Simulation summary

1. MnCoSn4, (100) film, about 10 Å thick, with Al for the outermost Sn: HSE06 hybrid DFT density of states within about 0.2 eV of the Fermi level 0.371 states/eV per atom, spin polarisation near the Fermi level -5.72 %, largest spin moment on one atom 3.850 μB
2. Pt2NiCuAl6 in Cm, (010) surface, 6.2 Å film: GAM (remark: doubtful) density of states within about 0.2 eV of the Fermi level 0.421 states/eV per atom
3. tetragonal Ni₄Fe₃Mn₃ in P4/mmm, No. 123: HISS density of states within about 0.2 eV of the Fermi level 0.313 states/eV per atom, spin polarisation near the Fermi level -37.38 %, largest spin moment on one atom 3.922 μB
4. tetragonal Au₄Nb (100) surface in I4/m, No. 87, film thickness 9.6 Å: HSE06 hybrid DFT density of states within about 0.2 eV of the Fermi level 0.452 states/eV per atom
5. tetragonal Mo₅Ta₄Ti (110) surface in P4/mmm, No. 123, film thickness 9.0 Å: HSE06 hybrid DFT density of states within about 0.2 eV of the Fermi level 0.667 states/eV per atom
6. Sn₆AuPdSb₂, (100)-oriented slab, film thickness ~12 Å, plane indexed on the ordered lattice: DFT-LDA density of states within about 0.2 eV of the Fermi level 0.410 states/eV per atom
7. orthorhombic Cu₃NiPt (010) surface in Imm2, No. 44, film thickness 3.5 Å: HSE06 hybrid DFT density of states within about 0.2 eV of the Fermi level 0.264 states/eV per atom, spin polarisation near the Fermi level -3.99 %, largest spin moment on one atom 1.030 μB
8. half-Heusler CuMgSb (110) surface, film thickness 4.4 Å: r2SCAN meta-GGA density of states within about 0.2 eV of the Fermi level 0.127 states/eV per atom
9. cubic GaPu₃ in Pm3̄m, No. 221: EV93 (remark: not the ground state) density of states within about 0.2 eV of the Fermi level 2.329 states/eV per atom, mean Fermi velocity 1.260 10⁵ m/s, spin polarisation near the Fermi level 73.01 %, largest spin moment on one atom 5.477 μB
10. monoclinic AgRhSr₄ (010) surface in C2/c, No. 15, film thickness 14.4 Å: r2SCAN meta-GGA density of states within about 0.2 eV of the Fermi level 0.645 states/eV per atom
11. rhombohedral ZrHf₃CN₂ (112̄0) surface in R3m, No. 160, film thickness 8.0 Å: TASK density of states within about 0.2 eV of the Fermi level 0.374 states/eV per atom
12. Hf2ZrNi in P4/mmm: HSE12 density of states within about 0.2 eV of the Fermi level 0.682 states/eV per atom, mean Fermi velocity 3.715 10⁵ m/s